Calculated properties

| crystal | space group | case | method | remark | result |
|---|---|---|---|---|---|
| 1,3-cyclohexadiene adsorbed on Rh(100) | - | 1.16 nm² cell, chd: 1,3-cyclohexadiene | rev-vdW-DF2 | not checked against measurements; lies above a mixture of thinner and denser layers in rev-vdW-DF2 | coverage-averaged adsorption energy at 2.6/nm², per adsorbate, negative when stable -2.13 eV |
| amorphous In-Ga-Zn-O (In:Ga:Zn = 3:2:1) | - | In atom (with a share of the trapped electrons; neighbours O at 2.18, 2.18, 2.18 and 2.31 Å; nearest metal In at 2.84 Å; 3.67 Å from the defect) at an O vacancy holding one H (charge -1; as H on metal; the missing O was bonded to 1 In, 1 Ga and 1 Zn; nearest metals Zn at 1.9 Å, Ga at 1.9 Å, In at 2.2 Å, Ga at 3.2 Å and In at 3.7 Å) | HSE06 on r2SCAN geometries | such values missed their lab check, which had only other elements; a learned potential made the glass; metals trap two of the electrons, and in HSE06 such forms are almost never as stable as charge +1 | ¹¹⁵In quadrupole coupling C_Q (eQV_zz/h) -268 MHz; asymmetry parameter of the nuclear quadrupole interaction 0.32 |
| BPSG with an atomic ratio B:P:Si = 3:2:14 (modeled as Si₂₈B₆P₄O₇₅) | - | reaction P-O + HBr → P-Br + H-O of one molecule with one P-O bond, attack on P in one PO4 unit, breaking a representative 1.56 Å bond to the O that bridges 1 P and 1 Si at 138° | r2SCAN+rVV10 | the glass is a bond-switching model | calculated band gap at Γ of the host cell before the molecule is added 5.71 eV; calculated Γ-point band gap of the supercell in the pre-reaction complex 5.09 eV; calculated transition-state band gap at Γ 3.53 eV; calculated HOMO–LUMO gap of the product cell at Γ 5.63 eV |
| α-cristobalite SiO₂(101) slab with a surface Cl density of 4.9 atoms/nm² | - | C atom (in C2H6Al; bonded to 3 H and Al; one of 2 alike) of reacted AlMe3 (split into C2H6AlCl (with Cl from the slab, with no bond to the surface) and CH3 (on Si)), 0.61 nm⁻² coverage | HSE06 ΔSCF on r2SCAN+rVV10 geometries | its lab check passed, but had no case like this; other products may be lower | binding energy Eb of the carbon 1s level with respect to the vacuum level of the surface without adsorbates (calibrated to one measured line) 289.06 eV |
| a-InGaZnO₄ with 6.9 surface OH sites per nm² | - | band of the O-H stretch of weakly hydrogen-bonded OH bonded to Ga (one mode per cell) at the reacting site before the step O-H* + Si(OEt)4 → O-Si(OEt)3* + EtOH, slab model with a cell area of 1.2 nm² | rev-vdW-DF2 | one small patch, and a learned potential made the glass | d_avg of the bonds involved in the stretching mode 0.974 Å |
| CH₃OH* → CH₂OH* + H* on Ru(0001) precovered with 9.8 CO/nm² | - | periodic surface cell of 1.02 square nanometres | harmonic transition-state theory on rev-vdW-DF2 | this method missed its lab check on clean surfaces' barriers | log10(kf/s⁻¹) at 200 °C 2.0; log10(kf/s⁻¹) at 300 °C 3.8; log10(kf/s⁻¹) at 400 °C 5.1; log₁₀(k_−1/s⁻¹), reverse step, per site with θ = 1 for each reacting adsorbate, T = 300 °C 4.6 |
| HfF4(100) with one added HfF4 unit | - | reaction Hf* + 4 F* + 2 HI(g) → HfF2I2(g) + 2 HF(g) at the added Hf atom (originally bonded to 6 F), 1.52 nm² cell | HSE06-D3(BJ)//r2SCAN+rVV10 | r2SCAN+rVV10 missed its lab check on which materials etch | energy change of the overall reaction per etched atom 2.14 eV |
| interstitial H in amorphous In-W oxide (In:W = 14:1) | - | 156-atom sample no. 4 | HSE06 (relaxed in HSE06) | a learned potential made the glass; not checked against measurements; the RPA puts such levels lower in energy | charge transition level ε(+1/-1) below the CBM using the lowest-energy site of each charge state (-1 state restricted to the hydride) -1.11 eV; thermodynamic (+1/-1) level measured downwards from the conduction band minimum, with the site optimized separately for each charge state -0.64 eV |
| substitutional La_Hf in an a-HfO₂/a-SiO₂ stack between TiN(001) electrodes with an O excess of 1.7 nm⁻² | - | 5.9 Å from the electrode's outer plane at interface 1 (with the amorphous HfO2), in the amorphous HfO2, at a site bonded to 7 O, 8.6×10¹³ per cm² | DFT-r2SCAN | one site in one model; includes another atom's leaving its site | charge state of the defect when the electrode sets the Fermi level -1 e; ΔN_Bader of the electrode due to the defect (positive for electrons gained) -0.40; lanthanum Bader charge 2.17 e; closest-neighbor bond length of the La atom, to O 2.230 Å |
| amorphous InZnO_x (In/Zn = 5/1) | - | In atom (bonded to 5 O and 1 H; to 5 O without the defect; 2.18 Å from the defect) at an O vacancy with one H 2.8 Å away (charge -1; as H on metal; the missing O was bonded to 3 In; the metals nearest to the vacant site are In at 1.5 Å, In at 1.9 Å, In at 2.3 Å, In at 2.8 Å and In at 3.4 Å) | DFT-r2SCAN | not checked against measurements; a learned potential made the glass; metals trap two of the electrons, and in HSE06 such forms are almost never as stable as charge +1; without the cell's charged background, about 0.2 eV higher per unit of positive charge; with the core hole its sign may differ | In 1s XPS binding energy shift (initial-state approximation) referenced to the mean of all In sites in the defect-free film -0.05 eV; defect-induced initial-state shift in the In 1s binding energy of the same atom -0.10 eV |
| hydroxylated monoclinic HfO2(001), with 7.6 bridging OH per nm² | - | Cl atom (in Cl2Hf; bonded to Hf) of the adsorbed product of the step O-H* + O-HfCl3* → (O)2HfCl2* + HCl (earlier: HfCl4 binds at O-H and loses Cl as HCl), coverage 0.95 per nm² | HSE06 ΔSCF on r2SCAN+rVV10 geometries | its lab check passed, but had no case like this; the product may have lower forms | binding energy Eb of the chlorine 2p3/2 level with respect to the vacuum level of the surface without adsorbates (calibrated to one measured line) 203.78 eV |
| wurtzite aluminium nitride | - | silicon–hafnium complex (Si_Al–Hf_Al), charge +1, spin 1/2, about C1 symmetry, nucleus: Si with 4 N at 1.73 to 1.78 Å, part of the defect, 3.25 Å from the atom with the most spin | DFT-HSE06 | sensitive to the k-mesh; the isotropic part lacks core polarization | smallest-magnitude principal value of the ²⁹Si hyperfine tensor -73.0 MHz; ²⁹Si A-tensor principal component of second-largest magnitude -73.3 MHz; ²⁹Si principal hyperfine coupling constant of largest magnitude -81.9 MHz |
| 4H-carborundum | - | carbon–titanium complex (Cᵢ–Ti_Si), 4H polytype, charge -1, spin 1/2, on the quasi-cubic site of Si, about Cs symmetry, nucleus: C with 1 C at 1.38 Å, 1 Si at 1.71 Å and 1 Ti at 1.91 Å, part of the defect and with the most spin | PBEsol on HSE06 geometries | - | ¹³C Fermi contact term a 26.1 MHz; ¹³C anisotropic hyperfine parameter b (A∥ = a + 2b) 36.3 MHz; atomic spin population (Voronoi partitioning) 0.388 electrons |
| otherwise clean GaAs(110) | - | reaction Cl* + H* → HCl(g) (recombinative desorption) at two bonded surface atoms (Ga-Cl and As-H), 1.35 nm² cell | transition-state theory on r2SCAN+rVV10 | this method missed its lab check on barriers | common logarithm of the reaction rate constant over the barrier (s⁻¹) at T = 400 °C 3.4; common logarithm of the reaction rate constant over the barrier (s⁻¹) at T = 550 °C 5.2; common logarithm of the reaction rate constant over the barrier (s⁻¹) at T = 700 °C 6.4 |
| amorphous GaZnO_x (Ga/Zn = 1/5) | - | Zn atom (bonded to 3 O and 1 H; to 4 O without the defect; 1.70 Å from the defect) at interstitial H (charge -1; as H on metal; nearest metals Zn at 1.6 Å, Zn at 1.7 Å, Zn at 2.4 Å, Zn at 2.4 Å and Zn at 3.0 Å) | DFT-r2SCAN | not checked against measurements; a learned potential made the glass; usually not the lowest form at this charge; without the cell's charged background, about 0.2 eV higher per unit of positive charge; with the core hole its sign may differ | Zn 1s XPS binding energy shift (initial-state approximation) referenced to the mean of all Zn sites in the defect-free film 0.52 eV; defect-induced initial-state shift in the Zn 1s binding energy of the same atom -0.02 eV |
| gaseous Mn(SiH3)(CO)4⁻ | - | doublet, anion of: tetracarbonyl(silyl)manganese | ωB97X-D3(BJ) | - | manganese–silicon distance 2.342 Å; minimum center–ligand bond length r(Mn–C) 1.782 Å; center-to-ligand d_max(Mn–C) 1.814 Å; smallest angle between two Mn–C bonds at the same Mn atom 97 deg; largest carbon–manganese–carbon bond angle 154 deg; θ_min(C–Mn–Si) 82 deg |
| hydroxylated m-ZrO₂(001) surface at a bridging OH coverage of 7.5 nm⁻² | - | band of the bend of OH bonded to two Zr (mixed with the symmetric Zr-O stretch of OH bonded to two Zr; antisymmetric Zr-O stretch of OH bonded to two Zr; the 4th highest in wavenumber of 4 such; one mode per cell) at the reacting site before the step O-H* + SiMe3(NMe2) → O-SiMe3* + HNMe2, slab model with a cell area of 1.1 nm² | rev-vdW-DF2 | such values missed their lab check in r2SCAN+rVV10; less sure, as it couples to atoms that were held | harmonic vibrational wavenumber ν̃ 490 1/cm |
| Hf(NH)Br3 adsorbed on Hf/N-terminated HfN(100) | - | - | rev-vdW-DF2 | - | net QTAIM charge on the adsorbate -1.12 e; work function change upon adsorption at one adsorbate per 1.03 nm² 0.75 eV; highest-frequency harmonic mode of the adsorbate 3427 1/cm |
| surface reaction SiH₂Cl₂(ads) → SiHCl₂(ads) + H(ads) on Ni/Si-terminated NiSi(111) initially covered with PF₃ at 2.6 per nm² | - | periodic surface cell of 1.16 square nanometres | harmonic transition-state theory on RPBE//rev-vdW-DF2 | the barrier may be too high, as the path starts above the reactants' lowest state; the layer rearranges into a higher form than its reference, and a lower one may exist; the reactant is unbound in this method, so this means little | log10(kf/s⁻¹) at 200 °C 0.5; log10(kf/s⁻¹) at 300 °C 2.6; log10(kf/s⁻¹) at 400 °C 4.0 |
| titanium(III) nitride (TiN) | No. 225 | [112̄]-oriented open step on the titanium-terminated (111) face, (153) vicinal surface, unreconstructed, single-layer step, terrace 4.5 Å, second-lowest edge termination in PBEsol at midway chemical potentials, lowest-coordinated atom Ti with 2 neighbours, zero net excess relative to bulk and terraces | LDA on rescaled PBEsol geometries | the same calculation in r2SCAN+rVV10 missed its lab check; the unreconstructed terrace may be unstable against steps | ledge formation energy per edge repeat unit 731 meV; E_step per unit length 142.7 meV/Å |
| amorphous GaZnO_x (Ga/Zn = 1/1) | - | O atom (of those within 4 Å) whose 1s level changes most at an O vacancy (charge +2) | r2SCAN with a full core hole | such values missed their lab check; a learned potential made the glass; most sites include a lasting rearrangement of the glass | per-atom defect-induced shift of the O K-edge onset, averaged over the 5 O sites coordinated by 3 Ga 0.16 eV; O K-edge onset shift relative to the same atom without the defect, averaged over the 5 sites bonded to 3 Ga and 1 Zn 0.27 eV; O K-edge onset shift relative to the same atom without the defect, averaged over the 7 sites bonded to 1 Ga and 2 Zn -0.54 eV; shift of the intensity-weighted mean energy of the oxygen K-edge absorption from the same atom's defect-free value, averaged across 36 sites -0.04 eV; ΔE_centroid (O K-edge XAS, same atom with defect minus without, min over 36 sites) -0.54 eV; shift in the center of gravity of the O K-edge absorption spectrum relative to the same atom in the defect-free structure, highest value among 36 sites 0.59 eV |
| interstitial Ti in amorphous LaAlO₃ | - | averaged over the lowest-energy site in each cell | r2SCAN+rVV10 on r2SCAN geometries | not checked against measurements; a learned potential made the glass; charge or spin leaves the guest in some cells; inside a band | ε(+/0) − Ev 4.29 eV |
| the reaction Ta(NH2)Cp(CO)2* → TaCp(CO)2* + NH2* on N-terminated ε-TaN(10-11) | - | - | harmonic transition-state theory on RPBE//rev-vdW-DF2 | a pose with a barely broken bond is lower; further bonds break past the saddle | log₁₀(k_−1/s⁻¹), reverse step, per site with θ = 1 for each reacting adsorbate, T = 300 °C 1.9 |
| thermal ALD of Ni on Ni(111) from NiCp(NO), then chd | - | doses: 10 Pa for 2 s then 100 Pa for 10 s, with 5 s purges, chd: 1,3-cyclohexadiene | a mean-field microkinetic model on rev-vdW-DF2 (worse than guessing on published processes) | this model missed its lab check; may miss an oxide, with no Hubbard U; the model has no sink for the precursor's carbon, so any that stays limits growth; no sign that the precursor is stable; the precursor may go on decomposing, so the real window may end far lower; the film may be impure | upper edge of the ALD window within the scanned range of 50 to 400 °C 225 °C |